Computed values

crystal; system; method; d_min(H–O), q = +1 [Å]; d_min(H–Mg), q = -1 [Å]
normal spinel Al₂MgO₄; H interstitial (Hᵢ); DD-RSH-CAM; 0.97; 1.64